Simulation summary

When HfZrTiO₆ (P3m1, No. 156) is calculated with PBE, the conduction-band effective mass is 1.97 mₑ.
We ran PBE+D3 on AlBNAs (P6̄m2, No. 187) (+1% biaxial strain in the (0001) plane) and found that its conduction-band effective mass is 0.25 mₑ.